Simulation summary

r2SCAN+rVV10 gives one Ar atom in Ga2O3 glass (at one cell's lowest site, centred 2.38 Å from the nearest atom of the undisturbed glass, closest contact Ar to O 2.64 Å, at rest) (remark: a learned potential made the glass) a Bader charge of Ar of -0.02 e, a largest displacement of an atom of the glass of 0.45 Å and a strain energy of the glass of 0.28 eV.
DFT (r2SCAN) gives argon interstitial migration in CoAl (cobalt monoaluminide) [Pm-3m] (at the highest saddle for diffusion in three dimensions, Ar next to 3 Co and 2 Al) (remark: run without spin, though r2SCAN would give the crystal moments) a Bader charge of Ar of -0.66 e and a Bader volume of Ar of 12.7 Å³.
DFT (r2SCAN) gives argon interstitial migration in Ti (titanium) [P63/mmc] (at the highest saddle for diffusion in three dimensions, Ar next to 6 Ti, host Ti displaced off the lattice sites) a Bader charge of Ar of -0.50 e and a Bader volume of Ar of 16.5 Å³.
DFT (r2SCAN) predicts that an argon interstitial in Pt (platinum) [Fm-3m] (most stable site, Ar takes a site of Pt and pushes that atom out, Ar next to 13 Pt, host Pt displaced off the lattice sites) (remark: run without spin, though r2SCAN would give the crystal moments) has a Bader charge of Ar of -0.05 e and a Bader volume of Ar of 14.1 Å³.